Compound	Space group	Functional	O 2p orbital occupancy per atom	Occupied O 2p band centre relative to the VBM [eV]
C14H26CoO6	P-1	r²SCAN+rVV10	4.7	-5.27